According to r2SCAN meta-GGA, ScCoBN in P4/nmm has a density of states N(E) averaged over approximately E_F ± 0.4 eV of 0.335 states/eV per atom.